First-principles data

Compound	Symmetry	System	Functional	ΔEf [eV]
rhombohedral BiAlO3	R3c	neutral O vacancy, O-rich	r²SCAN	5.18